Simulation summary

## C₇GeSi₈ (Pm), phosphorus replacing silicon (site 8 of 8), 12.5% P
PBE+D3(BJ) results
remark: doubtful
N(E) within ~0.4 eV of EF: 0.172 states/eV per atom

## B2 AlIr (Pm-3m)
LAK results
remark: doubtful
N(E) within ~0.4 eV of EF: 0.213 states/eV per atom